Computed values

With GGA-PBEsol, we obtain for neutral V_As (site 3 of 6) in ordered In0.5Ga0.5As (P1) (24-atom cell, from the pure elements) a defect formation energy of 2.47 eV. With r²SCAN, we obtain for neutral V_Si (site 3 of 3) in ordered Ge0.625Si0.375 (R3m) (32-atom cell, Si-rich) (remark: doubtful) a defect formation energy of 2.55 eV. With MACE-MPA-0 (machine-learned potential), we obtain for a neutral N vacancy (site 1 of 4) in GaAlN2 (Cm) (under -3.6% of biaxial strain in the (100) plane ({0001} on the underlying hexagonal axes), 32-atom cell, from the pure elements) a defect formation energy of 3.98 eV. With PET-MAD-S 1.6+D3(BJ) (machine-learned potential), we obtain for neutral V_Mo (next to 6 Se) in ordered MoS0.5Se1.5 (P3m1) (24-atom cell, from the pure elements) a defect formation energy of 5.06 eV. With rev-vdW-DF2, we obtain for neutral V_Ta (site 2 of 2) in ordered Ta0.6Nb0.4C (C2/m) (30-atom cell, from the pure elements) (remark: doubtful: it includes the strain energy of another functional's geometry) a defect formation energy of 4.38 eV. With r²SCAN, we obtain for neutral V_Ge (next to 2 Ge, 2 Mo, 3 Si and 3 W) in MoWGe2Si2 (Amm2) (36-atom cell, from the pure elements) a defect formation energy of 1.80 eV. Calculations on a neutral Sn-on-Si antisite in SnSiO4 (Cmmm) (24-atom cell, from the pure elements) with r²SCAN (remark: doubtful: it includes the strain energy of another functional's geometry) yield a defect formation energy of 2.97 eV. With GGA-PBE, we obtain for a neutral C vacancy (next to 3 Nb and 3 Ta) in Ta2NbC3 (P-3m1) (24-atom cell, from the pure elements) (remark: doubtful: it includes the strain energy of another functional's geometry) a defect formation energy of 0.57 eV.